Computed values

With r²SCAN+rVV10, we obtain for a Pca2_1 Hf0.5Zr0.5O2(001) ferroelectric capacitor with Si-terminated CoSi2(001) electrodes under short-circuit boundary conditions (8 cation planes thick, ordered alloy, fluorite-type CoSi2 strained to fit the film, abrupt single-domain model, polarization counted from cubic fluorite, with 1 O added for each outermost cation at its top interface, polarized toward the top interface) (remark: not checked against measurements; the electrode is strained by up to 5.1%; an electrode reconstructed) a polarisation perpendicular to the film for its central atomic structure at E = 0, relative to Fm-3m fluorite of 52.0 μC cm⁻², an electric displacement field at the center of the film of 51.3 μC cm⁻² and a perpendicular strain ε_⊥ at the centre of the film, measured from bulk with the same in-plane lattice of 0.1 %.

With r²SCAN+rVV10, we obtain for a shorted capacitor of polar (Pca21) HfO2 (001) between Ti-ended TiN(111) electrodes (8 cation planes thick, rock-salt TiN strained to fit the film, abrupt single-domain model, polarization counted from cubic fluorite, with 1/2 O added for each outermost cation at its top interface, polarized toward the top interface) (remark: not checked against measurements) a polarisation perpendicular to the film for its central atomic structure at E = 0, relative to Fm-3m fluorite of 52.3 μC cm⁻², an electric displacement field at the center of the film of 51.7 μC cm⁻², a perpendicular strain ε_⊥ at the centre of the film, measured from bulk with the same in-plane lattice of 0.0 % and an average out-of-plane polar off-centering of cations relative to anions in the bulk of 0.29 Å.